Calculated properties

r2SCAN gives Al4CN2O [I-42m, no. 121] (T/K = 600) a wavenumber below which modes carry 50% of the heat in a polycrystal with 100 nm grains of 231 cm⁻¹ and a wavenumber below which modes carry 90% of the heat in a polycrystal with 100 nm grains of 369 cm⁻¹. r2SCAN gives CsInP2O7 [P21/c] a wavenumber of the highest-lying longitudinal polar phonon of 1253 cm⁻¹. r2SCAN predicts that SnO2 (tin dioxide) [Pbcn, no. 60] (T/K = 600) has a 50% thermal conductivity accumulation frequency of 74 cm⁻¹ and a 90% thermal conductivity accumulation frequency of 192 cm⁻¹. r2SCAN predicts that BaCu2(AsO4)2 [P21/c] (remark: without LO-TO splitting) has a top zone-centre optical mode of 843 cm⁻¹. r2SCAN gives S5SnSr2Zn [Cmc21, no. 36] (remark: signs depend on the cell's orientation) a r13 (ionic) of 0.47 pm/V, a r23 (ionic) of -0.26 pm/V, a r51 (ionic) of -0.10 pm/V, a r42 (ionic) of 0.64 pm/V and a r33 (ionic) of -1.63 pm/V. r2SCAN+U and HSE06 gives helvine (Be3Mn4O12SSi3) a longitudinal piezoelectric e constant maximised over direction of 0.20 C/m², a max. longitudinal piezo coefficient d of 1.8 pC/N, a largest shear piezoelectric modulus d of 3.1 pC/N, a magnitude of dh of 0.0 pC/N, a maximum longitudinal piezoelectric voltage coefficient g33* of 30.4 mV m/N and a largest electromechanical coupling k_t² of 0.3 %. r2SCAN+rVV10 predicts that Ba12FeSi3S20 [Pm] (at 300 K) has a third-order anharmonic force in classically sampled thermal configurations as a percent of the harmonic force of 19, a percentage contribution of four-phonon processes to the scattering of heat-carrying phonons of 6 and a coherence contribution to lattice thermal conductivity in percent of 19. r2SCAN predicts that AsCuNa2 [Cmcm, no. 63] has an optical permittivity ε_opt of 9.29, an ionic part of the relative permittivity of 5.60, a refractive index of 3.05, a birefringence of 1.064, a sub-bandgap reflectance of 0.256 and an αel of 14.5 Å³ per formula unit. r2SCAN predicts that BaHfF6 (barium hexafluorohafnate) [Cmme, no. 67] (remark: has imaginary modes; without LO-TO splitting) has a top zone-centre optical mode of 565 cm⁻¹. r2SCAN gives BaO8P2Rh [C2/m, no. 12] (T/K = 300) a median free path of the heat carriers of 4.3 nm, a median velocity of the phonons responsible for heat conduction of 2.5 km s⁻¹ and a median lifetime of heat-carrying phonons of 1.9 ps. r2SCAN gives Ca2Sb2O7 (calcium pyroantimonate) [Imma, no. 74] a static relative permittivity of 16.6. r2SCAN gives SSe2Y2 [Cmcm, no. 63] a u_rms(Y) along a at 298 K of 0.084 Å, a u_rms(Y) along b at 298 K of 0.090 Å, an rms displacement of Y along c at 298 K of 0.100 Å, a u_rms(Se) along a at 298 K of 0.082 Å, a u_rms(Se) along b at 298 K of 0.090 Å and an rms displacement of Se along c at 298 K of 0.109 Å.